r²SCAN gives NiSi on CdZnTe2(110) an interfacial energy of 1.35 J/m^2.
r²SCAN gives AlGaN2(000-1) covered by Sn4As3 an interfacial energy of 1.53 J/m^2.
r²SCAN gives ZnO(10-10) covered by Pd an interfacial energy of 1.45 J/m^2.
r²SCAN gives AlGaSb2(001) covered by ZrVSi an interfacial energy of 0.24 J/m^2.
r²SCAN gives Si(111) covered by La5Si3, with interfacial Mg an interfacial energy of 0.03 J/m^2.
r²SCAN predicts that 6H-SiC(0001) covered by Nb3Pb has an interfacial energy of 1.54 J/m^2.
r²SCAN predicts that O-terminated diamond(111) covered by Re has an interfacial energy of -2.36 J/m^2.
r²SCAN gives Zr3Co on 4H-SiC(000-1) an interfacial energy of 0.54 J/m^2.
r²SCAN gives AlGaSb2(001) covered by VIr3 an interfacial energy of 0.37 J/m^2.
r²SCAN gives SiGe(110) covered by Zr5Ge3 an interfacial energy of 0.72 J/m^2.
r²SCAN gives F-terminated diamond(100) covered by CoSi2 an interfacial energy of -2.22 J/m^2.
r²SCAN predicts that CaAl2 on 6H-SiC(000-1) has an interfacial energy of 1.38 J/m^2.
r²SCAN gives Pd2Ga on AlGaSb2(110) an interfacial energy of 0.48 J/m^2.
r²SCAN predicts that InAlAs2(110) covered by W has an interfacial energy of 2.01 J/m^2.
r²SCAN predicts that Ni2Si on Si(110), with segregated Ca has an interfacial energy of 0.83 J/m^2.
r²SCAN predicts that CaSi on Si(001), with segregated In has an interfacial energy of 0.49 J/m^2.